Calculated properties

When the zirconium silver selenide Zr2AgSe4 (I41/amd) is calculated with hybrid DFT (HSE06), the DOS near EF (about ±0.4 eV) is 0.374 states/eV per atom.